Computed values

| Formula | Symmetry | Method | Remark | net magnetic moment μ [μ_B/atom] |
|---|---|---|---|---|
| La2Ag2Bi2Ta3Sb3O22 | P23 | DFT-r2SCAN | - | 0.00 |
| Na2PtCuSn2 | P21/c | DFT-r2SCAN | - | 0.00 |
| KLiO | C2/m | DFT-HSE06 | - | 0.00 |
| Nb4O3N | Pm-3n | DFT-r2SCAN | - | 0.00 |
| B2PoF6 | P31 | r2SCAN+rVV10 | - | 0.00 |
| Ra2S | P-3m1 | r2SCAN+D4 | - | 0.00 |
| Cd3I5 | P-3m1 | r2SCAN+rVV10 | - | 0.00 |
| Dy3Ni3Cu | Cmcm | DFT-r2SCAN | 4f moments left out | 0.00 |
| KV3O8 | P21/m | DFT-r2SCAN | - | 0.00 |
| Cs2Rb | P42/mnm | DFT-r2SCAN | - | 0.00 |
| BeThN2 | P21/m | SCAN | - | 0.00 |
| BeCN2 | Pna21 | HSEsol | - | 0.00 |
| Cs2PdSn4 | Ccce | r2SCAN+rVV10 | - | 0.00 |
| Hf2Os4SnSi | P4/mmm | DFT-r2SCAN | - | 0.00 |
| Na4Fe5Ge7O24 | P1 | r2SCAN+U | - | 0.00 |
| Cs2Pt2In | Ibam | r2SCAN+rVV10 | - | 0.00 |
| Al | P4132 | DFT-r2SCAN | - | 0.00 |
| In2W2O7 | Pbam | DFT-r2SCAN | - | 0.00 |
| Ta3HgC2S2 | R-3m | DFT-r2SCAN | - | 0.00 |
| LiMgAlO3 | P3112 | DFT-r2SCAN | - | 0.00 |
| MgAu2SiTe4 | I-42m | r2SCAN+rVV10 | - | 0.00 |
| Pb3CdBr8 | P63mc | HSE06+D3 | - | 0.00 |
| NaY2I2Cl | I4/mmm | r2SCAN+rVV10 | - | 0.00 |
| Co23OsPt8 | Amm2 | DFT-r2SCAN | - | 1.47 |